Formula  Space group  Theory  Remark  ΔH_mix from the Fm3̄m end members Ag and Cu [meV per atom]
Cu₅Ag₃  I4/mmm, no. 139  r²SCAN  doubtful: the cell and its end members may not have kept one structure  129.0